Calculated properties

When the reaction Cu(P(CH3)3)Cp(g) + 1/2 HCHO(g) → Cu(s) + CpH(g) + P(CH3)3(g) + 1/2 CO(g) is calculated with optB88-vdW//rev-vdW-DF2 (remark: this method missed its lab check, putting depositions too far uphill), the reaction energy from total electronic energies is -0.20 eV, the Gibbs reaction energy at 200 °C, all gases at 1 bar each is -0.88 eV, the Gibbs reaction energy at 300 °C, all gases at 1 bar each is -1.01 eV and the Gibbs reaction energy at 400 °C, all gases at 1 bar each is -1.13 eV. When an O atom (bonded to 2 In and 2 Zn; to 2 In and 1 Zn without the defect; 3.39 Å from the defect) at an O vacancy with one H 3.3 Å away (charge -1; as H on metal; the missing O was bonded to 3 In and 1 Zn; the metals nearest to the vacant site are In at 1.8 Å, In at 1.9 Å, In at 2.0 Å, In at 3.4 Å and In at 3.5 Å) in a-InZnO (In:Zn = 2:1) is calculated with r²SCAN (remark: not checked against measurements; a learned potential made the glass; metals trap two of the electrons, and in HSE06 such forms are almost never as stable as charge +1; without the cell's charged background, about 0.2 eV higher per unit of positive charge; with the core hole its sign may differ), the initial-state ΔBE(O 1s) vs. the O mean in the defect-free film is -0.05 eV and the O 1s BE shift (initial state only, same atom, defective minus pristine) is -0.21 eV. We ran r2SCAN on HSE06 geometries on interstitial Fe in zinc-blende GaAs (space group F-43m) (charge +2, spin 2, about C3v symmetry, nucleus: Ga with 4 As at 2.44 to 2.51 Å, 5.12 Å from the atom with the most spin) and found that its spin-up minus spin-down electron count in the atom's Voronoi cell is -0.006 electrons. When interstitial molecular O2 in amorphous indium zinc oxide (In:Zn = 1:1) (at a site beside a void where it rests at charge 0 as a triplet O2 molecule, with O bonded to In at 2.58 Å, and O bonded to Zn at 2.19 Å, Fermi level at the conduction band minimum, against O2 gas) is calculated with HISS (remark: a learned potential made the glass; not checked against measurements, and a related check on crystals missed; without dispersion; one site in one model), the ΔE_f (charge -2) is -0.07 eV. When an O atom (bonded to 1 In, 1 Ga and 2 Zn at 1.85 to 2.23 Å) in a-InGaZnO4 (cooling rate 3 K/ps) (defect-free, melt-quenched sample 6) is calculated with LAK on r2SCAN geometries (remark: such values missed their lab check; a learned potential made the glass), the C_Q (e²qQ/h) of ¹⁷O is -2.19 MHz. We ran r²SCAN on Al diffusion along the Σ13 (31-40)[0001] symmetric tilt grain boundary in hcp Ru (remark: this method missed its lab check) and found that its E_seg relative to the most stable bulk Ru site (negative = bound) is -0.74 eV. When an intermediate in the gas-phase formation of Rh(CH2CHCH2)2(C2H5) and Zn(CH2CHCH2)(C2H5) from Rh(CH2CHCH2)3 and Zn(C2H5)2 via ligand exchange (S = 0, old bonds retained and new bonds formed, not on the reaction path) is calculated with ωB97X-D3(BJ), the S_rel (298 K, 1 bar, separated reactants as zero) is -204.7 J/(mol K), the r_Rh–Zn (extra reactant–reactant bond) is 2.53 angstrom, the Rh–Zn Mayer BO (additional inter-reactant bond) is 0.19, the length of the shorter additional bond between the reactants (C-Zn) is 2.60 angstrom, the Mayer BO (C-Zn, shorter additional reactant–reactant bond) is 0.21 and the r(C-Zn) for the longer additional inter-reactant bond is 2.61 angstrom. We ran LC-ωPBE-D3(BJ)/SMD//B3LYP-D4 on the H3PO4-assisted Si-O hydrolysis step in aqueous etching of SiO2 (modeled by the Si(OSiH3)F2-OSiH3 cluster) (microsolvated by 3 extra waters, 1 mol/L etchant, associative route) (remark: this method missed its lab check) and found that its Gibbs energy ΔG of transition state 3 (hydrogen transfer step) with respect to infinitely separated reactants at 25 °C is 39.8 kJ mol⁻¹ and its ΔG(INT3, adduct) vs. separated reactants at 25 °C is 39.9 kJ mol⁻¹. We ran harmonic transition-state theory on optB88-vdW//rev-vdW-DF2 on the reaction AlH3(N(CH3)3)* → AlH2(N(CH3)3)* + H* on Rh(111) precovered with 6.0 Cl per nm² (1.01 nm² cell) (remark: the same calculation in rev-vdW-DF2 missed its lab check on clean surfaces' barriers; the saddle has no imaginary mode on a rigid slab; the saddle is mainly another motion than the bond's breaking; may be too fast, as any rise to the separated fragments isn't counted) and found that its log10 of the unblocked reaction probability per gas-surface encounter at 300 °C (no blocking by the layer) is 0.0. We ran r2SCAN molecular dynamics on one impact of a neutral 15 eV Ar atom on initially clean buckled-dimer Si(100)-p(2×2) with 13.5 F atoms added per nm² (incidence along the surface normal, impact parameter 0.72 Å with respect to F at height 1.0 Å and 1.81 Å with respect to Si at depth 0.2 Å, surface temperature 0 K, depth counted downward from the top host atom) (remark: one trajectory, not a mean) and found that its projectile nearest-neighbour distance after 80.7 fs is 2.43 angstrom, its projectile nearest-neighbour distance after 113.7 fs is 2.68 angstrom, its projectile nearest-neighbour distance after 146.6 fs is 3.00 angstrom, its projectile nearest-neighbour distance after 206.5 fs is 3.17 angstrom and its projectile nearest-neighbour distance after 236.5 fs is 3.43 angstrom. When the etch step *OH + *OH → *O + H2O(g) (H2O forming from OH and a neighbouring OH; once the site has reacted with 2 HF) on pristine monoclinic ZrO2(-111) (1.33 nm² surface cell) is calculated with HSE06-D3(BJ)//r2SCAN+rVV10 (remark: not checked against measurements; other bonds change too; the initial surface may have a lower form), the ΔE_rxn (separated products, best site found) is 1.47 eV. When 2H-MoSe2 (P63/mmc) with Si on 2.08% of the Se sites (6.7×10²⁰ cm⁻³) (bulk layered crystal, periodic array of neutral dopants, at the undoped r2SCAN+rVV10 lattice, no spin-orbit coupling) is calculated with HSE06 on r2SCAN+rVV10 geometries (remark: not checked against measurements; other states lie between the host-like edges), the computed energy gap change due to doping, between the band edges of host character is 0.066 eV and the energy separation of filled and empty bands in the doped crystal at the calculated k-points is 1.109 eV. We ran ωB97X-D3(BJ) on the product complex of the gas-phase protolysis PtF6 + HBr → PtBrF5 + HF (triplet) and found that its r(Pt–F) of the scissile bond is 3.40 angstrom, its Mayer bond order of the reaction's scissile Pt–F bond is 0.03, its r(H–Br) of the scissile bond is 2.71 angstrom, its Mayer bond order of the reaction's scissile H–Br bond is 0.00, its r_Pt–Br (bond formed during the reaction) is 2.46 angstrom and its MBO of the Pt–Br bond that forms in the reaction is 0.61. When interstitial Al at the Si core of the 90° Shockley partial in SiC (space group F-43m) (Burgers vector 1/6⟨112⟩, line along ⟨110⟩, glide plane (111), core structure: glide set, with the double-period reconstruction, one defect per 12.3 Å of line) is calculated with HSE06 on r2SCAN geometries (remark: the same calculation in r2SCAN missed its lab check in Si), the defect–dislocation binding energy for q = +3, positive for attraction is 0.89 eV. We ran RPBE//rev-vdW-DF2 on SiFCH3* → SiCH3* + F* on the Ni/Si-terminated NiSi(010) surface (lattice parameters b < a < c) and found that its activation energy from the adsorbed reactant is 0.28 eV. We ran r2SCAN+rVV10 on the band of the bend of SiH bonded to Ge and two Si (mixed with the bend of SiH bonded to three Si; 2 modes per cell) at the reacting site before the step H* + H* → H2(g) (at the two atoms of one dimer (Si-H and Si-H)) on otherwise clean Si0.75Ge0.25(001)-2×1 (2.4 nm² cell) (remark: not checked against measurements) and found that its infrared intensity per cell for polarization perpendicular to the surface is 0.3 km/mol. When a C–vacancy defect pair (CB–VB) in cubic boron nitride (charge -1, spin 1/2, about Cs symmetry, nucleus: B with 4 N at 1.52 to 1.59 Å, 1.52 Å from the atom with the most spin, mean of 2 alike) is calculated with r2SCAN on HSE06 geometries, the C_Q(¹¹B) is 0.52 MHz and the spin-up minus spin-down electron count in the atom's Voronoi cell is -0.007 electrons. We ran HSEsol on a Cl–Zn defect pair (ClO–ZnGa) in monoclinic gallium(III) oxide (energetically preferred configuration in each charge state) (remark: not checked against measurements) and found that its lowest principal elastic dipole moment at charge 0 (positive sign: defect expands the lattice) is 10.6 eV, its intermediate principal elastic dipole component, charge 0 (sign convention: positive = expansive) is 13.5 eV and its maximum eigenvalue of the elastic dipole tensor P_ij for q = 0 (positive = expansive) is 14.4 eV. When interstitial B (B_{i}) in molybdenum mononitride (space group Pnma) (B_N plus the kicked-out N atom, p_B2H6 = p_H2 = 1 bar, competing compounds not considered) is calculated with PBEsol on rescaled r2SCAN geometries (remark: not checked against measurements; the defect's cell may have distorted, which slightly raises its energy), the log10 of the equilibrium concentration of dissolved B in atoms per host atom at 100 °C is -40.7, the log10 of the equilibrium concentration of dissolved B in atoms per host atom at 400 °C is -20.4 and the log10 of the equilibrium concentration of dissolved B in atoms per host atom at 800 °C is -10.8. We ran r2SCAN+rVV10 on the etch step (*N)2(*NH)Si(NH2) + HF(g) + H2O(g) → (*N)2SiF(NH2)···*NH2 + H2O(g) (HF adding across the Si-N back bond (to *NH), with H2O as the proton's relay) on Si3N4(0001) (β phase) covered by NH2 at 6.0 per nm² and NH at 6.0 per nm² (1.50 nm² surface cell) (remark: this method missed its lab check on barriers; a better way to the gas may need less; a lower path may exist) and found that its overall energy barrier, desorption included (largest energy rise from any state to any later state) is 2.00 eV. We ran r2SCAN+rVV10 on initially bare WO3(001) (monoclinic phase) + 3.7 HF/nm² adsorbed (1.08 nm² surface cell) and found that its mean QTAIM (Bader) atomic charge in the starting surface, surface O subsequently bonded to 2 added H is -0.80 e and its q_O from Bader analysis, averaged over surface O with 2 bonded added H, after modification is -1.21 e. We ran PBEsol on r2SCAN+rVV10 geometries on a freestanding (0001)-oriented film of wurtzite AlN (P63mc, 7 cation layers thick) (2×2 supercell, 3 × (OH⁻ on the +P face, H⁺ on the −P face), 1 In_Al per 33 Å² cell in the middle layers) (remark: not checked against measurements) and found that its solution energy (taking up wurtzite InN and giving off wurtzite AlN) is 0.715 eV per In. We ran r2SCAN + Landauer transport on C solute at the Σ5 (210)[001] STGB in bcc W (interstitial, 1.11 solute atoms/nm²) (remark: this method missed its lab check on pure metals' clean boundaries; may not be converged) and found that its increase in resistance-area product over the clean boundary is 0.13 fΩ m², its specific resistance (resistance × area) is 1.54 fΩ m², its average probability of electron reflection is 56.8 % and its G/A (Landauer) is 0.3686 ×10¹⁵ S/m². When the second transition state in the aqueous cleavage of the Si-O bond of Si(OSiH3)2(OH)-OH (a cluster model of SiO2) by OH⁻ (3 further explicit waters, etchant at 1 mol/L, associative path; at this point: Si-O breaks and H transfer) is calculated with B3LYP-D4/C-PCM, the r(Si–O_leaving) is 2.428 angstrom and the absolute value of the imaginary frequency is 169 1/cm. When a Si dangling bond back-bonded to three N atoms near the Si3N4/GaN(1-100) interface (4.5 angstroms inside the Si3N4 (amorphous) from interface 1) is calculated with HSE06 (remark: one site in one model), the spin-only total magnetic moment of the supercell, charge state 0 is 1 Bohr magnetons, the distance from the Si atom to its nearest bonded neighbor, N, in the 0 charge state is 1.695 angstrom, the atomic charge of Si in the intrinsic atomic orbital basis, charge state 0 is 1.12 e and the Hirshfeld spin on the main spin-bearing atom, Si, q = 0 is 0.56 Bohr magnetons. We ran PBE0-D3(BJ)//ωB97X-D3(BJ) on the gas-phase dissociative electron attachment e⁻ + PH2(NiPr2) → PH(NiPr2)⁻ + H (remark: not checked against measurements) and found that its 0 K thermochemical threshold energy is 2.35 eV. We ran r²SCAN on migration of the Ni interstitial in titanium (space group P6_3/mmc) (remark: not checked against measurements) and found that its solution energy at the highest saddle point, relative to bulk Ni is 1.26 eV. When the reaction Se-Se + HF → Se-F + H-Se of one molecule with one Se-Se bond in a-As2Se3 (at one 2.35 Å bond picked for a low transition state, for a low product and as typical, with the attacked Se bonded to 1 Se and 1 As, and the leaving Se to 1 Se and 1 As at an angle of 101° to the bond) is calculated with PBE0-D3(BJ) on r2SCAN+rVV10 geometries (remark: barely checked against measurements; a learned potential made the glass; other bonds change too; probably about 0.2 eV too low, to judge by coupled cluster on molecules; the highest of 2 saddles; the attacked bond doesn't fully break), the E_TS (vs. free gas + empty glass) is 1.98 eV and the E_TS − E(lowest state of the molecule beside the bond) is 2.20 eV. When non-polar orthorhombic (Pbcn) HfO2 with Ti on 12.5% of the cation sites (clamped to the polar phase's (001) plane at 0% biaxial strain, in its own lowest orientation, one quasi-random Hf28Ti4O64 cell) is calculated with HSE06 on r2SCAN+rVV10 geometries (remark: not checked against measurements), the computed VBM–CBM gap (counting any defect levels) is 4.85 eV. We ran PBEsol on HSE06 geometries on a Zr substitutional on Al (ZrAl) in wurtzite aluminum nitride (charge -1, spin 1, about C3v symmetry, nucleus: Zr with 5 N at 2.14 to 2.66 Å, part of the defect and with the most spin) (remark: hardly checked against measurements for such a metal; the orbital term is left out, and may be large; the isotropic part lacks core polarization) and found that its ⁹¹Zr anisotropic hyperfine coupling constant b (A∥ = a + 2b) is -6.67 MHz. When H_i in a-In-Ga-Zn-O (In:Ga:Zn = 3:2:1) (sample #8 (174 atoms), Fermi level at the CBM, relative to ½H2) is calculated with DD-PBE0 (remark: a learned potential made the glass; not checked against measurements; includes a lasting rearrangement of the glass), the defect formation energy at the lowest-energy site (q = -1, OH beside two trapped electrons) is -0.34 eV. When Si-O bond cleavage in SiF3-OH by H3PO4 in aqueous solution (microsolvated by 3 extra waters, 1 mol/L etchant, associative route) is calculated with LC-ωPBE-D3(BJ)/SMD//B3LYP-D4 (remark: this method missed its lab check; rough, as its top isn't a saddle), the effective activation Gibbs energy at 25 °C (maximum rise above the lowest preceding minimum, reactants included) is 45.9 kJ mol⁻¹ and the log10 of the pseudo-first-order Eyring rate constant per bond in s⁻¹ at 25 °C and 1 mol/L etchant is 4.8.